DFT results

Sr2AsBr [R-3m]
functional: WC
E_f: -1.80 eV/atom

argyrodite Li6PO5Cl
functional: SevenNet-0+D3(BJ) (machine-learned potential)
E_f: -2.30 eV/atom

Y3Zn2CdIn6 [C2/m, No. 12]
functional: LDA
remark: doubtful: it includes the strain energy of another functional's geometry
E_f: -0.45 eV/atom

ZrAlSe [P4/nmm, No. 129]
functional: optPBE-vdW
E_f: -0.89 eV/atom

Ru2Mo3N5 [P-6m2]
functional: PBEsol
E_f: -0.07 eV/atom

Ba2LaVO6 [Fm-3m, No. 225]
functional: r²SCAN
E_f: -3.15 eV/atom

BaCoRhGe2 [I-4m2]
functional: optB86b-vdW
E_f: -0.58 eV/atom

fluorite-type MgF2 [Fm-3m, No. 225]
functional: RPA@r²SCAN
E_f: -3.67 eV/atom
experimental value: MgF2 (sellaite, P42/mnm): formation enthalpy -3.8839 eV/atom (298.15 K)

InCuSe2 [R-3m]
functional: rev-vdW-DF2
E_f: -0.25 eV/atom
experimental value: InCuSe2 (I-42d): formation enthalpy -200 kJ/mol, or -0.52 eV/atom

tetragonal YNbO4 [I41/a]
functional: HSE06
E_f: -3.37 eV/atom

ordered In0.5Ga0.25Al0.25P [P-4m2, No. 115]
functional: PBEsol
E_f: -0.33 eV/atom

W3Ti [Ama2]
functional: optB88-vdW
remark: doubtful: it includes the strain energy of another functional's geometry
E_f: 0.03 eV/atom

Tl4SbBi3 [P-43m, No. 215]
functional: LDA
E_f: 0.19 eV/atom

BaMg3O4 [Pm-3m, No. 221]
functional: LDA
E_f: -2.43 eV/atom

SrGaAlS4 [P4/nbm, No. 125]
functional: LDA
E_f: -1.43 eV/atom

Al3PAsSb [C222_1, No. 20]
functional: PET-OMat-S+D3(BJ) (machine-learned potential)
E_f: -0.32 eV/atom

BaScGaTe4 [P-42m]
functional: MACE-MPA-0 (machine-learned potential)
E_f: -1.07 eV/atom

InB3N4 [P-43m, No. 215]
functional: LDA
E_f: -0.52 eV/atom

Mg2RuH6 [Fm-3m, No. 225]
functional: HSE06
remark: doubtful: it includes the strain energy of another functional's geometry
E_f: -0.44 eV/atom

Sc2Se3 [P21/m]
functional: PET-MAD-S 1.6+D3(BJ) (machine-learned potential)
E_f: -1.96 eV/atom

ordered Cs0.2K0.2Na0.6H [Cm, No. 8]
functional: LDA
E_f: -0.12 eV/atom

Zn2Pb2Bi3As [C2, No. 5]
functional: PET-OMAD-S (machine-learned potential)
E_f: 0.14 eV/atom

Mo2BSn [P6_3/mmc, No. 194]
functional: r²SCAN
E_f: -0.10 eV/atom

LiThNSe [R-3m, No. 166]
functional: PBEsol+SOC
remark: doubtful: it includes the strain energy of another functional's geometry
E_f: -1.70 eV/atom